Simulation summary

Ir on Pd's site in free-standing monolayer PdSe2 (pentagonal) / r²SCAN+rVV10 (remark: such values missed their lab check) / transition level above valence band (+1/0) -0.37 eV / transition level below conduction band (+1/0) 1.98 eV / transition level relative to the vacuum level (+1/0) -5.98 eV / transition level above valence band (0/-1) 1.01 eV / transition level below conduction band (0/-1) 0.60 eV / transition level relative to the vacuum level (0/-1) -4.61 eV